DFT results

We ran DFT (r2SCAN) on GeNi$_3$Si$_5$ (space group Imm2, No. 44) and found that its enthalpy of formation is -0.29 eV/atom.
We ran r2SCAN+rVV10 on the cadmium indium aluminum sulfide Cd$_5$In$_6$Al$_4$S$_{20}$ (space group I-4, No. 82) and found that its enthalpy of formation is -0.92 eV/atom.
When the barium molybdenum oxide Ba$_4$Mo$_3$O$_{10}$ (space group I4/mmm, No. 139) is calculated with DFT (r2SCAN), the enthalpy of formation is -2.67 eV/atom.
When Ge$_{20}$HgI$_3$Sb$_3$ (space group Pm-3n, No. 223) is calculated with r2SCAN+rVV10, the enthalpy of formation is -0.05 eV/atom.
We ran DFT (r2SCAN) on Be$_2$Ge$_3$NaP$_7$ (space group Pmmn, No. 59) and found that its enthalpy of formation is -0.27 eV/atom.
When the hafnium tungsten carbide HfW$_4$C$_5$ (space group P6$_3$/mmc, No. 194) is calculated with DFT (r2SCAN), the enthalpy of formation is -0.31 eV/atom.
Measurements on ScB2 (P6/mmm) find a formation enthalpy of -63.3 kcal/mol (298 K). When scandium diboride (ScB$_2$) (space group I4$_1$/amd, No. 141) is calculated with DFT (r2SCAN), the enthalpy of formation is -0.78 eV/atom.
We ran DFT (r2SCAN) on ordered inverse spinel magnesium orthostannate (space group P4$_1$22, No. 91) and found that its enthalpy of formation is -2.52 eV/atom.
We ran r2SCAN+rVV10 on Tb19As7Se18 (space group Cm) and found that its enthalpy of formation is -2.06 eV/atom.
When the titanium oxide Ti$_{12}$O$_{23}$ (space group C2/m, No. 12) is calculated with DFT (r2SCAN), the enthalpy of formation is -3.30 eV/atom.
When the hafnium cadmium boride Hf$_3$Cd$_2$B$_4$ (space group P-3m1, No. 164) is calculated with DFT (r2SCAN), the enthalpy of formation is -0.72 eV/atom.
When Zr2Ir (space group I4/mcm) is calculated with DFT (r2SCAN), the enthalpy of formation is -0.73 eV/atom.
We ran DFT (r2SCAN) on Li2MgPtTi2O8 (space group P43212) and found that its enthalpy of formation is -2.51 eV/atom.
We ran r2SCAN+U on the mercury titanium tantalum oxide Hg$_4$Ti$_6$Ta$_4$O$_{25}$ (space group P2, No. 3) and found that its enthalpy of formation is -2.72 eV/atom.
When N$_3$Nb$_4$O$_5$ (space group Pmm2, No. 25) is calculated with DFT (r2SCAN), the enthalpy of formation is -2.12 eV/atom.
We ran DFT (PBEsol) on ordered Pt2Hg0.5Cd0.5B (space group I-42m, No. 121) and found that its enthalpy of formation is -0.17 eV/atom.
We ran r2SCAN+rVV10 on the barium gold iodide BaAuI (space group Pnma, No. 62) and found that its enthalpy of formation is -1.32 eV/atom.
We ran DFT (r2SCAN) on grandidierite Al$_3$BMgO$_9$Si and found that its enthalpy of formation is -3.14 eV/atom.
We ran DFT (r2SCAN) on the zirconium tantalum germanide Zr$_4$TaGe$_3$ (space group I4/mcm, No. 140) and found that its enthalpy of formation is -0.78 eV/atom.
We ran r2SCAN+rVV10 on S$_8$Se$_5$Ta$_{32}$ (space group Imm2, No. 44) and found that its enthalpy of formation is -0.53 eV/atom.
When AlGeO$_6$Ta (space group P4$_2$nm, No. 102) is calculated with r2SCAN+rVV10, the enthalpy of formation is -2.77 eV/atom.
When zinc fluorosilicate (ZnSiF$_6$) (space group R-3, No. 148) is calculated with DFT (r2SCAN), the enthalpy of formation is -3.11 eV/atom.
We ran r2SCAN+rVV10 on Sr2BiAlS5 (space group Pnma) and found that its enthalpy of formation is -1.61 eV/atom.
When ZnPtV2O8 (space group Pnnm) is calculated with r2SCAN+U, the enthalpy of formation is -1.83 eV/atom.
We ran r2SCANh on the palladium gallium tin oxide PdGa$_{20}$Sn$_4$O$_{40}$ (space group C2/m, No. 12) and found that its enthalpy of formation is -1.98 eV/atom.
We ran r2SCAN+rVV10 on Cu$_3$In$_3$Pt$_2$Sn$_2$Zr$_5$ (space group C2, No. 5) and found that its enthalpy of formation is -0.65 eV/atom.
We ran DFT (r2SCAN) on the scandium tantalum nitride ScTaN (space group P4/nmm, No. 129) and found that its enthalpy of formation is -1.41 eV/atom.
When Sr3Zr4N7 (space group P21/m) is calculated with DFT (r2SCAN), the enthalpy of formation is -1.60 eV/atom.
When the calcium scandium oxide Ca$_3$Sc$_4$O$_9$ (space group Amm2, No. 38) is calculated with DFT (r2SCAN), the enthalpy of formation is -3.60 eV/atom.
We ran r2SCAN+U+rVV10 on NiTcSbO7 (space group P-3) and found that its enthalpy of formation is -1.50 eV/atom.
We ran r2SCAN+U on iron(III) tantalate (FeTaO$_4$) (space group I4$_1$md, No. 109) and found that its enthalpy of formation is -2.57 eV/atom.
When Hf$_4$N$_4$PoTe (space group P2/c, No. 13) is calculated with HSEsol, the enthalpy of formation is -1.58 eV/atom.